1. Mg solute at the (11-24)[1-100] symmetrical tilt grain boundary in hcp Ru, areal solute density 1/0.65 nm⁻²: RPBE (remark: the same calculation in r2SCAN missed its lab check) segregation energy at the most stable site, relative to a substitutional site in bulk Ru (negative = favorable segregation) -1.01 eV
2. niobium at the coincidence-lattice interface between Ru(0001) and the Ta-terminated (0001) face of WC-type TaN, one solute atom per 1.01 nm², with TaN strained 2.2% and 2.2% to fit a 16:13 surface-cell match at 13.9° rotation: RPBE (remark: not checked against measurements; an idealized interface, with no sites tried inside the TaN) segregation energy at the most stable site, relative to a substitutional site in bulk Ru (negative = favorable segregation) -0.20 eV
3. S segregated to the coincidence interface between Ru(0001) and TiN(001), one solute atom per 1.01 nm², with TiN strained 3.1% and -0.2% to fit a 16:11 surface-cell match at 4.3° rotation: RPBE (remark: not checked against measurements; an idealized interface, with no sites tried inside the TiN) segregation energy at the most stable site, relative to a substitutional site in bulk Ru (negative = favorable segregation) -2.28 eV
4. Ru(0001)/β-Si3N4(0001) CSL heterointerface containing Cr, one solute atom per 1.58 nm², with Si3N4 strained 2.6% and 2.6% to fit a 25:3 surface-cell match at 30° rotation: RPBE (remark: not checked against measurements; an idealized interface, with no sites tried inside the Si3N4) segregation energy at the most stable site, relative to a substitutional site in bulk Ru (negative = favorable segregation) -0.34 eV